Computed values

Task: estimate the DD-RSH-CAM with spin-orbit coupling result for YbCl2 (#61).
Answer: computed energy by which the lowest direct gap exceeds the band gap with the DD-RSH-CAM functional 0.00 eV

Task: estimate the DD-RSH-CAM with spin-orbit coupling result for InAlO3 (#194).
Answer: computed energy by which the lowest direct gap exceeds the band gap with the DD-RSH-CAM functional 0.33 eV

Task: estimate the DD-RSH-CAM with spin-orbit coupling result for chalcopyrite AgGaS2 (#122).
Answer: computed energy by which the lowest direct gap exceeds the band gap with the DD-RSH-CAM functional 0.00 eV

Q: What does DD-RSH-CAM with spin-orbit coupling give for CaGeSe2 (#166)?
A: The computed energy by which the lowest direct gap exceeds the band gap with the DD-RSH-CAM functional is 0.00 eV.

Q: What does DD-RSH-CAM give for θ-Al2O3?
A: The computed energy by which the lowest direct gap exceeds the band gap with the DD-RSH-CAM functional is 0.32 eV.

Task: estimate the DD-RSH-CAM result for olivine-type BeAl2O4.
Answer: computed energy by which the lowest direct gap exceeds the band gap with the DD-RSH-CAM functional 0.00 eV

Task: estimate the DD-RSH-CAM with spin-orbit coupling result for Ba6Sc2Al4O15 (P2/c).
Answer: computed energy by which the lowest direct gap exceeds the band gap with the DD-RSH-CAM functional 0.00 eV

Task: estimate the DD-RSH-CAM with spin-orbit coupling result for Pb2UO5 (#15).
Answer: computed energy by which the lowest direct gap exceeds the band gap with the DD-RSH-CAM functional 0.07 eV